First-principles data

Within r2SCAN linear response, orthorhombic MnFeO3 (space group Pna21) is found to have a Curie-Weiss temperature from linear response of -858 K. Within r2SCAN linear response, monoclinic Li2VO2F (space group C2/m) (transition: Néel) is found to have a Curie-Weiss temperature from linear response of -119 K, a magnon band width W_mag (linear-response method) of 207 meV and a spin-wave speed c from linear-response exchange parameters of 34.2 km s⁻¹. tetragonal RbMn2Zn2As3 (space group P-4m2) (transition: Néel) was studied in r2SCAN linear response, where its Curie-Weiss temperature from linear response equals -978 K and its magnon band width W_mag (linear-response method) equals 91 meV. orthorhombic MnRuAl (space group Cmmm) (transition: Curie) was studied in PBE linear response, where its Curie-Weiss temperature from linear response equals -949 K and its magnon band width W_mag (linear-response method) equals 160 meV.